Compound  Case  Functional  Remark  EB(C 1s) (adsorbate-free surface E_vac = 0, calibrated to one experimental line) [eV]
α-cristobalite SiO2(101) with 4.9 single silanols per nm²  C atom (in C4H12NSi; bonded to 3 H and C; one of 3 alike) of the adsorbed product of the step O-H* + SiH2(NHtBu)2 → O-SiH2(NHtBu)* + tBuNH2, coverage 0.61 per nm²  HSE06 ΔSCF on r2SCAN+rVV10 geometries  its lab check passed, but had no case like this; the product may have lower forms  290.32